First-principles data

Ni2Si (space group Pnma), migration of the He interstitial, ∥ [010], fastest axis; PBEsol + harmonic transition-state theory on rescaled r²SCAN geometries and vibrations (remark: not checked against measurements; an unconverged hop may be higher; most of the impurity would be trapped at vacancies, so a measured diffusivity would be lower); log₁₀[D(100 °C)/(m² s⁻¹)]: -10.0; log₁₀[D(400 °C)/(m² s⁻¹)]: -8.1; log₁₀[D(800 °C)/(m² s⁻¹)]: -7.2; activation energy for diffusion from the Arrhenius slope at 400 °C: 0.32 eV; log10 of the diffusion pre-exponential factor D0 (m²/s) at 400 °C: -5.8
ZrSi2 (space group Cmcm), O migration by the interstitial mechanism, in the fastest direction, along [100]; r²SCAN + harmonic transition-state theory (remark: not checked against measurements; an unconverged hop may be higher; most of the impurity would be trapped at vacancies, so a measured diffusivity would be lower); log₁₀[D(100 °C)/(m² s⁻¹)]: -16.7; log₁₀[D(400 °C)/(m² s⁻¹)]: -12.1; log₁₀[D(800 °C)/(m² s⁻¹)]: -9.9; activation energy for diffusion from the Arrhenius slope at 400 °C: 0.78 eV; log10 of the diffusion pre-exponential factor D0 (m²/s) at 400 °C: -6.3
IrO2 (space group P42/mnm), migration of the C interstitial, parallel to [001], the direction of highest diffusivity, at equilibrium C replaces one O and pushes it off its site; r²SCAN + harmonic transition-state theory (remark: not checked against measurements; most of the impurity would be trapped at vacancies, so a measured diffusivity would be lower); log₁₀[D(100 °C)/(m² s⁻¹)]: -29.7; log₁₀[D(400 °C)/(m² s⁻¹)]: -19.5; log₁₀[D(800 °C)/(m² s⁻¹)]: -14.8; activation energy for diffusion from the Arrhenius slope at 400 °C: 1.68 eV; log10 of the diffusion pre-exponential factor D0 (m²/s) at 400 °C: -6.9
Co (space group P63/mmc), migration of the C interstitial, ferromagnetic, along the slowest direction, [001]; PBEsol + harmonic transition-state theory on rescaled RPBE geometries and vibrations (remark: the same calculation in RPBE missed its lab check on diffusivities); log₁₀[D(100 °C)/(m² s⁻¹)]: -29.7; log₁₀[D(400 °C)/(m² s⁻¹)]: -19.1; log₁₀[D(800 °C)/(m² s⁻¹)]: -14.2; activation energy for diffusion from the Arrhenius slope at 400 °C: 1.75 eV; log10 of the diffusion pre-exponential factor D0 (m²/s) at 400 °C: -6.0